First-principles data

the gas-phase protolysis SiHCl3 + HBr → SiHBrCl2 + HCl | PBE0-D3(BJ)//ωB97X-D3(BJ) | enthalpy of reaction at 298 K: 4.9 kJ/mol
Ge(100)-2×1 with the dangling bond of every dimer atom saturated by one H, etch step (*Ge)2(*GeH)Ge• + PF5(g) → (*Ge)2(*GeH)GeF + PF4(g) (the dangling bond taking F from PF5), in-plane cell area of 1.28 nm² | HSE06-D3(BJ)//r²SCAN+rVV10 (remark: not checked against measurements; other bonds change too) | energy of reaction for infinitely separated reactants and products: 0.76 eV | reaction energy ΔEr (free reactants to adsorbed products, desorption excluded): 0.01 eV | energy required to desorb the volatile reaction product: 0.74 eV
β-carborundum, Al_Si–Al_Si center, 3C polytype, charge -1, spin 1/2, about C2v symmetry, nucleus: C with 4 Si at 1.88 to 1.90 Å, 6.17 Å from the atom with the most spin, mean of 2 alike | DD-PBE0 on HSE06 geometries | carbon-13 contact hyperfine coupling: 3.73 MHz | anisotropic ¹³C HFC A_aniso (A∥ = A_iso + 2A_aniso): 2.68 MHz | Voronoi atomic spin population ρ: 0.023 electrons
gas-phase ion-pair formation e⁻ + W(NtBu)(NMe2)2 → W(NtBu)(NMe2)⁻ + NMe2⁺ (rearranged) + e⁻ | B2GP-PLYP-D3(BJ)//ωB97X-D3(BJ) (remark: not checked against measurements; a ground state's spin is unsure) | reaction threshold energy from thermochemistry at 0 K: 9.03 eV
ZrN (space group Fm-3m), in uniaxial strain normal to (100), lateral lattice held | r²SCAN (remark: past the first instability in r2SCAN) | stiffness of the softest long-wavelength acoustic mode at a tensile strain of 12%: 23.7 GPa
α-Al2O3 (space group R-3c), Ga on Al's site next to Ga on Al's site, charge -1, spin 1/2, about C1 symmetry, nucleus: O with 2 Al at 1.80 to 1.89 Å and 1 Ga at 1.86 Å, 2.29 Å from the atom with the most spin | PBEsol on HSE06 geometries (remark: this charge is never the stable one) | isotropic part of the ¹⁷O hyperfine tensor: -73.9 MHz | ¹⁷O dipolar hyperfine coupling T (A∥ = a_iso + 2T): -5.69 MHz | quadrupolar coupling constant χ of oxygen-17: -3.07 MHz | Voronoi atomic spin population ρ: 0.046 electrons
In-Ga-Zn oxide (amorphous, 1:2:1 metal atomic ratio), In atom (bonded to 6 O at 2.04 to 2.37 Å), pristine, quenched model 8 | LAK on r²SCAN geometries (remark: such values missed their lab check, which had only other elements; a learned potential made the glass) | ¹¹⁵In NQCC (C_Q): -351 MHz
NO/η2-CuAl(001) (Al/Cu-terminated, b < c < a setting), A = 1.23 nm² | optB88-vdW//rev-vdW-DF2 (remark: not checked against measurements; the surface itself rearranges) | average adsorption energy per adsorbate at a coverage of 4.1 nm⁻² (negative if bound): -2.83 eV
pristine β-Ga2O3(010), C atom (bonded to O and 2 C) of intact adsorbed acetylacetone (enol), 0.73 nm⁻² coverage | PBEsol ΔSCF on r²SCAN+rVV10 geometries (remark: not checked against measurements; the surface is metastable, as it has a lower form; at best metastable, as a reacted form is lower; a bond of the surface opens; less sure, as electrons probably drifted into a level that the hole pulls down) | shift in carbon 1s binding energy from that of carbon bonded to O and 2 C in gaseous acetylacetone at heavy-atom distances of 1.25, 1.43 and 1.50 Å: -0.13 eV
GaN (gallium mononitride), In_Ga–F_N center, charge state 0 | r²SCAN | atoms-in-molecules (AIM) charge of one gallium atom 3.3 Å from the defect's center: 1.62 e | atoms-in-molecules (AIM) charge of one nitrogen atom 3.3 Å from the defect's center: -1.61 e | mean Bader charge per atom for 2 N atoms lying 3.4 Å from the defect center: -1.60 e | atoms-in-molecules (AIM) charge of one nitrogen atom 3.5 Å from the defect's center: -1.60 e | mean Bader charge per atom for 3 Ga atoms lying 3.9 Å from the defect center: 1.62 e
rutile TiO2 with 2 Sc for Ti and 1 O vacancy in 8 formula units, lowest arrangement found, (101) film clamped to the lattice of IrO2, space group P1, the ideal rutile cell's axes | LDA (remark: not checked against measurements; the film keeps a shear from its dopants' order; undoped rutile TiO2 comes out much too soft; includes local shifts around the defects) | point-charge polarization with formal ionic charges: 6.0 μC/cm2
protonolysis reaction ScH2Br(g) + H2(g) → ScH3(g) + HBr(g) | ωB97X-D3(BJ) | entropy of reaction at 298 K and 1 bar: 9.6 J/(mol K) | ZPE contribution to the enthalpy of reaction: -1.3 kJ/mol
α-quartz silicon(IV) oxide, Mg_Si–Ge_Si center, charge -1, spin 1/2, about C1 symmetry, nucleus: O with 2 Si at 1.61 to 1.63 Å, 5.01 Å from the atom with the most spin | HSE06 (remark: HSE06, which gave the structure, may spread the hole too far) | principal component of A(¹⁷O) with the smallest absolute value: 4.25 MHz | ¹⁷O HFC principal value Aii (second largest in magnitude): 4.31 MHz | ¹⁷O principal hyperfine coupling constant (largest in magnitude): -10.6 MHz | core spin-polarisation contribution to A_iso(¹⁷O): 4.03 MHz
CH2CCHC* dissociation into CH2C* and CHC* on O-precovered Ir(111) (3.9 O/nm²), A = 1.03 nm² | harmonic transition-state theory on RPBE//rev-vdW-DF2 | base-10 logarithm of the forward reaction rate constant in s⁻¹ at 200 °C: -0.9 | base-10 logarithm of the forward reaction rate constant in s⁻¹ at 300 °C: 1.7 | base-10 logarithm of the forward reaction rate constant in s⁻¹ at 400 °C: 3.5 | log10 of the reverse reaction rate per site in s⁻¹ at unit coverages and 300 °C: 4.4
a-Hf2Si2O5N2, one N2 molecule, at one cell's bottleneck, in a ring of 2 Hf, 4 Si, 2 N and 4 O atoms, centred 1.79 Å from the nearest atom of the undisturbed glass, closest contact N to O 2.28 Å | r²SCAN on r²SCAN+rVV10 geometries (remark: not checked against measurements; a learned potential made the glass; for the intact gas, which may also react with the glass) | permeation barrier (highest point on the lowest-barrier path through the glass, relative to the free gas): 3.00 eV | Ea for diffusion (highest transition state on the easiest route through the glass vs. the most stable site): 2.66 eV
baddeleyite-type hafnium(IV) oxide, W_Hf–La_Hf center, charge -1, spin 1, about C1 symmetry, nucleus: Hf with 7 O at 1.98 to 2.35 Å, 3.46 Å from the atom with the most spin | r²SCAN on HSE06 geometries | Voronoi atomic spin population ρ: 0.015 electrons
bare Rh(111), ordered monolayer of the sulfonic acid C8H18O3S (R-SO3H → RSO3* + ½ H2, R = octyl), 4.02 molecules per nm², 1 per cell | optB88-vdW on rev-vdW-DF2 geometries (remark: not checked against measurements; noisy by about 0.05 eV) | Φ_bare: 5.46 eV
Al2SbAs (space group No. 115), point defect Rh_Al, alloy with an ordered atomic arrangement | HSE06 | free-to-bound emission linewidth at 300 K (hole capture in charge state -1): 0.25 eV
MoN (molybdenum mononitride) (space group No. 62), O bound to the N vacancy | PBEsol on rescaled r²SCAN geometries (remark: not checked against measurements; the lowest interstitial has a host atom off its site, which may take a high barrier to reach; in the undisturbed crystal it would dissolve less, bind to vacancies much more strongly and perhaps move faster) | base-10 logarithm of the number of vacancies per host atom needed to bind half of the oxygen atoms at 100 °C: -56.2 | base-10 logarithm of the number of vacancies per host atom needed to bind half of the oxygen atoms at 400 °C: -31.1 | base-10 logarithm of the number of vacancies per host atom needed to bind half of the oxygen atoms at 800 °C: -19.5
monoclinic ZrO2 (space group P21/c), Ta on Zr's site next to Y on Zr's site, in its lowest form at each charge | HSE06 (remark: the supercell may bias an open shell's anisotropy; not checked against measurements) | strain derivative of the defect formation energy, dE_f/dε, for biaxial tension in the (001) plane, q = -1, EF at the VBM: -105 meV/% | linear coefficient of E_f(ε) for uniaxial stress in the [100] direction, ε > 0 in tension, charge state -1, εF at the VBM: -60 meV/%
2H-moly disulfide, P_S–N_S center, 2H phase, experimental lattice constants, charge state 0, C_3v symmetry | HSE06 (remark: the structure may be metastable in r2SCAN) | ⟨d(N–Mo)⟩ over 3 Mo neighbors of the defect N: 2.001 angstrom | length of the defect's P-N bond: 1.957 angstrom
HF-promoted aqueous Si–Br hydrolysis in Si(SiH3)3–Br (a model cluster for Si after halogen etching), 3 additional explicit H₂O, etchant at 1 mol L⁻¹, associative reaction path | PBE0-D3(BJ)/SMD//B3LYP-D4 (remark: this method missed its lab check; no saddle was found, so a constrained structure stands in for it) | ΔG‡(TS1) vs. separated reactants (Si–O formation, 25 °C): 39.3 kJ/mol
a-InZnO (In:Zn = 1:3), O atom (bonded to 2 In and 2 Zn; 3.86 Å from the defect) at interstitial H (charge -1; as a hydroxyl; nearest metals Zn at 2.3 Å, Zn at 2.4 Å, Zn at 2.4 Å, In at 2.7 Å and Zn at 2.8 Å) | LAK on r²SCAN geometries (remark: such values missed their lab check; a learned potential made the glass; it may ionize in a larger cell; metals trap two of the electrons, and in HSE06 such forms are almost never as stable as charge +1; includes a lasting rearrangement of the glass) | ¹⁷O quadrupolar coupling constant C_Q: 2.74 MHz
HfZrO4 (hafnium zirconate) (space group No. 7), F_O–Al_Zr center, ordered alloy, ground-state structure in each charge state | DD-r²SCAN (remark: not checked against measurements) | ε(−2/−1) − Ev: 5.98 eV | linear pressure coefficient of ε(-1/-2) − E_VBM: 16 meV/GPa | pressure coefficient of EC − ε(-1/-2): -2 meV/GPa
the gas-phase addition OsO4 + SiH2Cl2 → OsO3(SiH2ClO)Cl | PW6B95-D3(BJ)//ωB97X-D3(BJ) (remark: not checked against measurements) | enthalpy of reaction at 298 K: 53.2 kJ/mol
protonolysis reaction Al(CH3)F2(g) + HF(g) → AlF3(g) + CH4(g) | transition-state theory with Eckart tunneling on ωB97M-V//ωB97X-D3(BJ) (remark: this method missed its lab check on rates; overstated, as the saddle lies below the reactants) | log10 of the bimolecular rate constant in cm³/(molecule·s) at 100 °C (high-pressure limit): -10.7 | log10 of the bimolecular rate constant in cm³/(molecule·s) at 200 °C (high-pressure limit): -11.2 | log10 of the bimolecular rate constant in cm³/(molecule·s) at 300 °C (high-pressure limit): -11.5 | log10 of the bimolecular rate constant in cm³/(molecule·s) at 400 °C (high-pressure limit): -11.6
amorphous HfO2 on amorphous InGaZn4O7, Hf atom (bonded to 6 O at 1.96 to 2.26 Å; 3.0 Å from the defect's centre; 3.0 Å into the amorphous HfO2 from the interface) at an O vacancy with added 2 H (charge +4; 1.8 Å into the amorphous HfO2 from the interface) in a stack | HSE06 (remark: one small model of the interface; includes a wider rearrangement of the stack; the passivant doesn't stay bonded at the defect) | ground-state IAO charge of Hf: 1.56 e
aqueous OH⁻ etching of the Si–Si bond in Si(OH)3-SiH2PH2, a cluster model of P-doped Si, 3 additional explicit H₂O, etchant at 1 mol L⁻¹, associative reaction path | LC-ωPBE-D3(BJ)/SMD//B3LYP-D4 (remark: this method missed its lab check) | largest free energy barrier at 25 °C measured from the reactants or any preceding minimum: 55.4 kJ/mol | log10 of the pseudo-first-order Eyring rate constant per bond in s⁻¹ at 25 °C and 1 mol/L etchant: 3.1
SiH2Br2* → SiH2Br* + Br* on Mo(111) | rev-vdW-DF2 (remark: it probably has a faster way to split; the saddle is mainly another motion than the bond's breaking; further bonds break past the saddle) | Br-Si bond length in the transition state (breaking bond): 2.28 angstrom | magnitude of the imaginary vibrational wavenumber at the saddle point, slab kept rigid: 118 cm-1 | Bader charge on the adsorbate in the transition state (net): -0.17 e | ZPE difference between transition state and initial state: -0.03 eV
GaAl7N8 (space group No. 8), point defect Ba_Al, alloy with ordered site occupancy, 2a crystallographic site with 4 adjacent nitrogen atoms, 1.90 Å away on average | r²SCAN with HSE06 band edges (remark: a further charge may be stable; this method missed its lab check) | highest stable charge state: 0.00 e | lowest value of q among the stable charge states: -1 e
clean Cu2O(111), surface Cu atom (bonded to O, and to O of the adsorbate; 0.6 Å below the adsorbate-free surface's top heavy atom) beside intact adsorbed iPrOH, 0.81 nm⁻² coverage | r²SCAN+rVV10 (remark: another termination may be more stable; the surface is metastable, as it has a lower form; includes a rearrangement of the slab) | bond length d(Cu-O): 1.85 angstrom | Cu–O bond length to the adsorbate: 1.91 angstrom
amorphous InGaZnO4, O vacancy holding one H (charge 0; as H on metal; the missing O was bonded to 2 In and 1 Zn; nearest metals In at 2.0 Å, In at 2.0 Å, Zn at 2.2 Å, Ga at 2.9 Å and Ga at 3.0 Å) | HSE06 on r²SCAN geometries (remark: not checked against measurements; a learned potential made the glass; it may ionize in a larger cell; this form is never the stable one in HSE06) | standard deviation of the complete electron paramagnetic resonance line shape from hyperfine coupling to indium, gallium and hydrogen nuclei: 313.5 mT | square root of the second central moment of the full EPR spectrum due to In, Ga and H hyperfine interactions without the nucleus contributing most: 147.3 mT | normalized participation ratio of the spin density (~170-atom cell): 0.051